Calculated properties

reaction Ni(CH3CH(CH2)NC(CH3)NCH(CH3)CH3)* → Ni* + CH3CH(CH2)NC(CH3)NCH(CH3)CH3* on Ni/Si-terminated NiSi(010) (axes b < a < c) | rev-vdW-DF2 (remark: this method puts whole depositions too far uphill) | energy of reaction with all species adsorbed separately: -0.01 eV
gallium mononitride, substitutional Zn impurity at the Ga site next to a substitutional Mg impurity at the Ga site, charge 0, spin 1, about Cs symmetry, nucleus: Mg with 4 N at 2.02 to 2.09 Å, part of the defect, 2.09 Å from the atom with the most spin | DD-PBE0 on HSE06 geometries (remark: probably depends on the cell's size; the isotropic part lacks core polarization) | ²⁵Mg isotropic hyperfine coupling constant: 2.77 MHz | axial component b of the ²⁵Mg hyperfine tensor (A∥ = A_iso + 2b): -0.58 MHz
α-Al₂O₃(1-102) after hydroxylation, with 4.1 OH/nm² in terminal and 4.1 OH/nm² in bridging positions, surface Al atom (bonded to 6 O; 1.6 Å below the adsorbate-free surface's top heavy atom) beside reacted H2S (split into SH (on Al) and H (on O)), at a coverage of 0.82/nm² | PBEsol ΔSCF on r2SCAN+rVV10 geometries (remark: its lab check passed, but had no case like this; its calibration, in a metal, may not carry over; other products may be lower) | Al 2p3/2 binding energy (referenced to the vacuum level of the adsorbate-free surface, calibrated to one measured line): 78.93 eV
amorphous gallium zinc oxide with an atomic Ga:Zn ratio of 2:1, Ga atom (bonded to 4 O and 1 H; to 4 O without the defect; 2.17 Å from the defect) at an O vacancy with one H 3.4 Å away (charge +1; as H on metal; the missing O was bonded to 2 Ga and 1 Zn; the metals nearest to the vacant site are Ga at 1.7 Å, Ga at 2.0 Å, Zn at 2.1 Å, Ga at 3.3 Å and Zn at 3.4 Å) | r²SCAN (remark: not checked against measurements; a learned potential made the glass; without the cell's charged background, about 0.2 eV higher per unit of positive charge; with the core hole its sign may differ) | initial-state Ga 1s binding energy relative to the average for gallium in the defect-free film: 0.31 eV | initial-state contribution to the Ga 1s binding energy shift, referenced to the same atom with no defect present: 0.04 eV
dissociative ionization of gaseous MgCl(NiPr₂) into Mg(NiPr₂) + Cl⁺ + 2 e⁻ by electron impact | r2SCAN-D4//ωB97X-D3(BJ) (remark: not checked against measurements) | thermochemical threshold at 0 K: 17.90 eV
intermediate complex in the gas-phase conversion of IrCl(CO)₃ and SiHCl₃ into Ir(SiCl₃)(CO)₃ and HCl, 2S+1 = 1, sole reacting bonds present: Ir–Cl (reactant side), Ir–Si (product side) | PBE0-D3(BJ)//ωB97X-D3(BJ) (remark: not checked against measurements) | 298 K enthalpy referenced to the isolated reactants: -75.8 kJ/mol
SnSSe (Se-Sn-S upward) on ZrSe₂, AbC BaC stacked heterobilayer, bottom-up stacking notation, uppercase anions, strained into a commensurate 1×1 cell | optB86b-vdW (remark: not checked against measurements) | vacuum-aligned VBM (upper-side vacuum): -6.066 eV | E_CBM − E_vac (top side): -5.768 eV
a shorted capacitor of polar (Pca21) Hf0.5Zr0.5O2 (001) between Ta-ended TaN(111) electrodes, 8 cation planes thick, ordered alloy, rock-salt TaN strained to fit the film, abrupt single-domain model, polarization counted from cubic fluorite, with 1/2 O removed and 1/2 F added for each outermost cation at its top interface, polarized away from the top interface, planes counted from the interface that the polarization points away from | r2SCAN+rVV10 (remark: not checked against measurements) | Fermi-level density of states of cation layer 7: 0.0068 per eV per cation | Fermi-level density of states of cation layer 8: 0.14 per eV per cation
bare InP(110) surface, surface In atom (bonded to 3 P, and to S of the adsorbate; 0.5 Å below the adsorbate-free surface's top heavy atom) beside intact adsorbed H2S, at a coverage of 0.68/nm² | PBEsol ΔSCF on r2SCAN+rVV10 geometries (remark: its lab check passed, but had no case like this) | In 3d5/2 binding energy shift relative to the substrate peak: 0.08 eV
(Sr, Hf) co-substituted perovskite BaTiO₃ (6 Sr on Ba sites and 6 Hf on Ti sites per 8 formula units), one quasi-random supercell, relaxed to zero stress, SG Cc | r2SCAN+rVV10 (remark: not checked against measurements) | ⟨Ti–X⟩ bond length: 1.952 angstrom | length of the shortest bond to any titanium atom: 1.840 angstrom | ECoN(Ti): 5.4 | largest titanium shift from the ideal position: 0.15 angstrom | largest oxygen shift from the ideal position: 0.48 angstrom
first transition state in the aqueous cleavage of the Si-O bond of Si(OSiH3)2F-OSiH3 (a cluster model of SiO2) by water (helped by acetic acid), 3 further explicit waters, etchant at 1 mol/L, associative path; at this point: Si-O forms | B3LYP-D4/C-PCM | silicon–oxygen separation along the bond to the leaving group: 1.621 angstrom | imaginary frequency (absolute value): 132 cm⁻¹ | Si-O distance (forming bond): 2.337 angstrom | angle between the forming bond and the leaving-group bond: 82 degrees
α-cristobalite SiO2(101) with 4.9 NH2 per nm², band of the Si-N stretch of NH2 bonded to Hf and Si (one mode per cell) at the reacting site after the step N-H* + Hf(NEtMe)4 → N-Hf(NEtMe)3* + HNEtMe, 1.6 nm² cell | GGA-PBEsol (remark: such values missed their lab check in r2SCAN+rVV10; one of several forms of this termination; the product may have lower forms; less sure, as it couples to atoms that were held) | band position (harmonic approximation): 783 cm⁻¹
TaSi2 (space group P6222), free-standing 1.61 nm thick (10-10) film, 23 atomic layers, both faces Si-terminated and cut 0.66 Å above the next Si layer, 300 K, current along [1-210] | PBEsol on rescaled r2SCAN geometries (remark: not checked against measurements) | ballistic conductance per width G/W at -0.2 eV relative to the Fermi level: 4.75 G₀/nm | ballistic conductance per width G/W at -0.1 eV relative to the Fermi level: 4.84 G₀/nm | ballistic conductance per width G/W at +0.1 eV relative to the Fermi level: 5.22 G₀/nm | ballistic conductance per width G/W at +0.2 eV relative to the Fermi level: 4.56 G₀/nm
hydroxylated m-HfO₂(-111) with 2.3 terminal OH, 2.3 bridging OH and 2.3 H₂O per nm², O atom (bonded to Ru; one of 2 alike) of intact adsorbed RuO4, at a coverage of 0.76/nm² | r2SCAN ΔSCF on r2SCAN+rVV10 geometries (remark: not checked against measurements; a bond of the surface opens; less sure, as electrons probably drifted into a level that the hole pulls down) | O 1s binding energy shift relative to O bonded to Ru in gas-phase RuO₄: -3.31 eV | screening contribution to the O 1s binding energy shift with respect to O bound to Ru in gaseous RuO₄: -2.47 eV
gaseous SiI(OMe), name: iodo(methoxo)silicon | binary-encounter-Bethe (BEB) theory on G0W0 levels//ωB97X-D3(BJ) (remark: not checked against measurements) | electron-impact TICS at 10 eV: 0.248 Å² | electron-impact TICS at 12 eV: 1.53 Å² | electron-impact TICS at 15 eV: 3.67 Å² | electron-impact TICS at 20 eV: 6.83 Å² | electron-impact TICS at 30 eV: 10.9 Å² | electron-impact TICS at 50 eV: 13.5 Å²
SrZrO₃ perovskite with 2 Er on Zr sites and 1 oxygen vacancy per 8 f.u., unstressed, most stable arrangement identified, Pm space group | r2SCAN+rVV10 (remark: not checked against measurements; 4f levels left out) | theoretical band gap Eg: 3.1 eV
O/Nb(110) with 13.0 O atoms nm⁻² adsorbed on the originally clean surface, reaction H2O(g) → O(surface) + H2(g), 0.92 nm² surface cell | r2SCAN+rVV10 (remark: this method missed its lab check) | ΔEr averaged over coverage from 0 to this value: -2.34 eV
bare, distorted (100) surface of cubic TaN, F atom (bonded to C; F-C 1.42 Å; one of 3 alike) of intact adsorbed hexafluorobutadiene, at a coverage of 0.65/nm² | PBEsol ΔSCF on r2SCAN+rVV10 geometries (remark: not checked against measurements; the thin slab distorts; the surface is metastable, as it has a lower form; the slab is probably too thin, so it may be 0.4 eV off; at best metastable, as a reacted form is lower) | ΔEB(F 1s) + Φ(adsorbate-free surface), relative to gaseous C₄F₆ F bonded to C at 1.31 Å: -4.97 eV
(001)-oriented polar orthorhombic HfO₂ (space group Pca2_1) between short-circuited (110)-oriented molybdenum electrodes, 8 cation planes thick, bcc Mo strained to fit the film, abrupt single-domain model, polarization counted from cubic fluorite, with 1/2 O removed for each outermost cation at its top interface, polarized toward the top interface | PBEsol with a finer k-mesh on r2SCAN+rVV10 geometries (remark: the same calculation in HSE06 missed its lab check) | electron injection barrier at the electrode from which the polarization points away: 1.51 eV | Schottky barrier for electrons ΦBn (P toward the contact): 0.85 eV | hole barrier height for polarization directed away from the interface: 2.84 eV | p-type SBH (polarization into the interface): 3.50 eV
SiCH₃ adsorbed on Si-terminated IrSi(011) (axes b < a < c) carrying 12.7 preadsorbed Si per nm², surface cell area 1.57 nm² | optB88-vdW//rev-vdW-DF2 (remark: the same calculation in rev-vdW-DF2 missed its lab check on clean surfaces; the surface itself rearranges) | formation energy relative to CH₄(g), SiH₄(g) and H₂(g): -0.20 eV | change in adsorbate binding energy from the clean surface (positive = weakened, negative = strengthened): 0.55 eV
bare Pt(111), adsorbed product of the step MoF6 → MoF5* + F*, coverage 0.94 per nm² | r2SCAN on r2SCAN+rVV10 geometries (remark: the program warned about the relaxation's electronic state; the product may have lower forms) | surface work function in the presence of the adsorbate: 6.74 eV
β-gallia (space group C2/m), substitutional Mg impurity at the Ga site next to a substitutional Al impurity at the Ga site, charge +1, spin 1, on the Ga site with 6 O at a mean 2.00 Å and the Ga site with 6 O at a mean 2.00 Å, about C1 symmetry, nucleus: Mg with 6 O at 1.96 to 2.16 Å, part of the defect, 2.14 Å from the atom with the most spin | r2SCAN on HSE06 geometries | magnesium-25 quadrupole coupling constant eQV_zz/h: -9.47 MHz | N↑ − N↓ in the atom's Voronoi cell: -0.008 electrons
the reaction CHCHCHC* → C2H2* + CHC* on Si/Ti-terminated C54-TiSi2(131) (axes a < b < c) | optB88-vdW//rev-vdW-DF2 (remark: the same calculation in rev-vdW-DF2 missed its lab check) | transition-state energy relative to the adsorbed reactant: 1.85 eV
substitutional Y on the Nb site in amorphous Ni₆₀Nb₄₀, mean value over the sites sampled | r²SCAN (remark: not checked against measurements; a learned potential made the glass; only 1 site gave a value; sites were chosen for an easy hop of the host's atom) | binding energy to a neighboring Nb vacancy (positive = attractive): 0.26 eV | ΔE‡ for the hop into a neighboring Nb vacancy: 0.11 eV
BiSbTe3 (space group P2/m), B on Te's site, an ordered alloy, on the 2n site with 1 Sb + 2 Bi neighbours at a mean 3.04 Å | r2SCAN+rVV10 with HSE06 band edges (remark: a further charge may be stable; a charge may not be stable; this method missed its lab check) | maximum stable charge state: -1 e | minimum stable charge state: -3 e
amorphous In-Ga-Zn oxide (In:Ga:Zn = 2:3:1), Ga atom (with a share of the trapped electrons; neighbours O at 1.90, 1.96 and 2.01 Å; nearest metal Ga at 2.62 Å; 1.43 Å from the defect) at an O vacancy with one H 2.9 Å away (charge -1; as H on metal; the missing O was bonded to 1 In and 2 Ga; the metals nearest to the vacant site are Ga at 1.4 Å, Ga at 1.6 Å, In at 2.2 Å, Ga at 2.8 Å and Ga at 3.5 Å) | LAK on r2SCAN geometries (remark: such values missed their lab check; a learned potential made the glass; metals trap two of the electrons, and in HSE06 such forms are almost never as stable as charge +1) | ⁷¹Ga quadrupole coupling constant (C_Q): -24.3 MHz | asymmetry ηQ of the quadrupole coupling tensor: 0.21
gas-phase conversion of AlH(C₂H₅)₂ to AlH₂(C₂H₅) via protonolysis by H₂ with release of C₂H₆ | PW6B95-D3(BJ)//ωB97X-D3(BJ) | ΔHr(T = 298 K): -23.5 kJ/mol
4H-carborundum, interstitial C next to a substitutional vanadium impurity at the Si site, 4H polytype, charge 0, spin 1/2, on the quasi-cubic site of Si, about Cs symmetry, nucleus: Si with 4 C at 1.85 to 1.89 Å, 3.33 Å from the atom with the most spin, mean of 2 alike | HSE (remark: the isotropic part lacks core polarization) | A_iso(²⁹Si): -62.2 MHz | A_dip(²⁹Si) (A∥ = A_iso + 2A_dip): -7.19 MHz
aqueous [Pt(CH2N5)(OH)(H2O)2], square planar, singlet, ligand bound by 1 ring N; ligand, in any protonation state: 5-aminotetrazolate | ωB97M-V/SMD//B3LYP-D4 with no outer waters | Wiberg bond index (WBI) for Pt–N(ligand ring): 0.52 | WBO(Pt–OH): 0.54 | WBI_min(Pt–OH2): 0.28 | largest Wiberg index between platinum and any aqua ligand: 0.29
amorphous In-Ga oxide (In:Ga = 1:2), O atom (bonded to 1 In and 2 Ga at 1.83 to 2.03 Å), defect-free, quenched sample 4 | r2SCAN with semicore states (remark: such values missed their lab check; a learned potential made the glass) | nuclear quadrupole coupling constant C_Q of ¹⁷O: 5.31 MHz
a single Pt adatom on monolayer WS2 under 1.5% of biaxial tension | transition-state theory on r2SCAN+rVV10 (remark: this method missed its lab check on barriers) | hopping rate per path in the easiest direction at 25 °C: 78 s⁻¹ | hopping rate per path in the easiest direction at 100 °C: 12000 s⁻¹ | hopping rate per path in the easiest direction at 250 °C: 3.7e+06 s⁻¹ | hopping rate per path in the easiest direction at 400 °C: 8.8e+07 s⁻¹
amorphous gallium zinc oxide with an atomic Ga:Zn ratio of 5:1, O atom (neighbours Ga at 1.86 Å (which has 4 O), Ga at 1.89 Å (4 O), Zn at 1.99 Å (4 O); 2.47 Å from the defect) at an O vacancy (charge +2; the missing O was bonded to 2 Ga and 1 Zn; nearest metals Zn at 2.1 Å, Ga at 2.4 Å, Ga at 2.6 Å, Ga at 2.9 Å and Ga at 3.2 Å) | LAK ΔSCF on r2SCAN geometries (remark: not checked against measurements; a learned potential made the glass; without the cell's charged background, about 0.2 eV higher per unit of positive charge) | O 1s core-level binding energy shift relative to the O average in the defect-free film: 0.47 eV